Computed values

Calculations on the oxygen vacancy (V_O) close to the interface of ZnO(11-20) with amorphous Al₂O₃ (3.9 Å into the ZnO from interface 2, site bonded to 4 Zn) with DFT-r2SCAN (remark: one site in one model; a metastable level in HSE06; the same calculation in HSE06 missed its lab check) yield an E_t − E_v (+2/+1), ZnO of 0.95 eV and an E_t − E_v (+1/0), ZnO of 0.43 eV.